When CaMg2La in Fm-3m, #225 is calculated with HSE, the electronic DOS in a window of about ±0.2 eV centered on the Fermi energy is 0.768 states/eV per atom and the average electron speed at the Fermi level is 4.116 10⁵ m/s.

When BaLaAu2Sn2 in P-3m1 (+1% uniaxial strain along [0001]) is calculated with r²SCAN, the lattice parameter a is 4.812 Å, the lattice constant c is 8.695 Å, the density is 8.642 g/cm^3, the mean nearest-neighbour (NN) spacing is 3.021 Å, the minimum first-shell distance around Ba is 3.685 Å and the maximum first-shell bond length around barium is 4.347 Å.